crystal, case, theory, r_Si–N (bond formed during the reaction) [Å], Mayer bond order for the silicon–nitrogen bond established in the course of the reaction
product complex of the gas-phase ligand exchange Nb((CH3)3CN)(N(CH3)2)3 + SiH2I2 → Nb((CH3)3CN)(N(CH3)2)2I + SiH2IN(CH3)2, singlet, ωB97X-D3(BJ), 1.82, 0.81